Computed values

| Crystal | Space group | experiment | Theory | Result |
|---|---|---|---|---|
| OsBeSi | I4mm | - | r2SCAN | mass per unit volume 11.14 g cm⁻³; energy relative to competing phases -114 meV/atom; atomisation energy per atom 6.04 eV atom⁻¹ |
| wurtzite-derived BeCN2 | - | - | r2SCAN | mass per unit volume 3.32 g cm⁻³; atomisation energy per atom 5.72 eV atom⁻¹ |
| MnP-type platinum silicide | - | density 12.4 g/cm³ (MnP type) | PBE | mass per unit volume 12.04 g cm⁻³; energy relative to competing phases -37 meV/atom; atomisation energy per atom 5.71 eV atom⁻¹; electronic density of states at the Fermi level N(EF) 0.24 per eV per atom |
| LiMnTe2 | P3m1, #156 | - | r2SCAN | mass per unit volume 4.32 g cm⁻³; energy relative to competing phases 175 meV/atom; atomisation energy per atom 2.91 eV atom⁻¹; electronic density of states at the Fermi level N(EF) 0.46 per eV per atom |